Compound & Theory & Result \\
\hline
gallium phosphide/In₀.₁₈₇₅Al₀.₈₁₂₅As₀.₁₂₅P₀.₈₇₅ heterojunction, coherently strained to (001)-oriented GaP & HSE06 + SOC & barrier height for electrons going from GaP to In₀.₁₈₇₅Al₀.₈₁₂₅As₀.₁₂₅P₀.₈₇₅ -0.529 eV; barrier height for holes going from GaP to In₀.₁₈₇₅Al₀.₈₁₂₅As₀.₁₂₅P₀.₈₇₅ 0.253 eV; calculated bandgap of GaP 2.22 eV; calculated bandgap of In₀.₁₈₇₅Al₀.₈₁₂₅As₀.₁₂₅P₀.₈₇₅ 1.94 eV \\
1L-cadmium bromide/1L-germanium selenide & r²SCAN+rVV10 with HSE06 band edges & barrier height for electrons going from GeSe to CdBr₂ -0.373 eV \\